Formula, Space group, System, Theory, Remark, Energy of formation [eV/atom]
AlB4N5, "I-4, no. 82", -, TPSS, -, -1.09
C5N4, "R3c, no. 161", -, BEEF-vdW, -, 0.59
gadolinium cuprate, "I4/mmm, no. 139", -, SevenNet-l3i5 (machine-learned potential), -, -2.63
Co7Hf2, "C2/m, no. 12", -, PBEsol, -, -0.26
Ba3SrAu2O, Cmme, -, MACE-MPA-0 (machine-learned potential), -, -1.17
LuMg3Te4, "Cmmm, no. 65", -, PET-OMat-S (machine-learned potential), -, -0.89
Ge2SbTe2Se, Pm, -, LDA, doubtful: it includes the strain energy of another functional's geometry, -0.02
CuLiNaF6, "P-31m, no. 162", -, r²SCAN, doubtful: it includes the strain energy of another functional's geometry, -1.98
Ge3Si3C4, "Imm2, no. 44", -, LDA, doubtful: it includes the strain energy of another functional's geometry, 0.32
In4AlP3SbAs, Cc, P1 order with 100% unlike pairs, PET-MAD-S 1.6 (machine-learned potential), -, -0.36
Sn4C3O, "R-3m, no. 166", -, r²SCAN, -, 0.71
AgCuNi8, "P4/m, no. 83", -, PBEsol, -, 0.11
Sn2C3, "Imma, no. 74", -, r2SCAN+D3(BJ), -, 1.06
In3NAsSb, "Cm, no. 8", Cm order with 56% unlike pairs, LDA, doubtful: it includes the strain energy of another functional's geometry, 0.00
GaIn5P2As4, "P4mm, no. 99", -, PBEsol, -, -0.02
RhFeCrGe, "F-43m, no. 216", -, WC, -, -0.12
Sc2Pb3Ge, Pm, -, PBEsol, doubtful: it relaxed to a cell whose proportions differ from the given one's by over 8%, -0.32
ZrB12, Fm-3m, -, r2SCAN+rVV10+SOC, -, -0.24
Sn3Hg6In2Sr4Ge5, "Fmm2, no. 42", -, r2SCAN+SOC, doubtful: it includes the strain energy of another functional's geometry, -0.32
Ba3Fe2GeO9, P-3m1, -, HSE06, doubtful: it includes the strain energy of another functional's geometry, -2.02
C4H12F4O2S2Sn2, "P-1, no. 2", -, r2SCAN+D3(BJ), -, -0.82
GaZnHf, "P6_3/mmc, no. 194", -, r2SCAN+D3(BJ), -, -0.46
Co2NbB4, "Immm, no. 71", -, TM, -, -0.61
GaFeY, "P4/nmm, no. 129", -, PBEsol, -, -0.36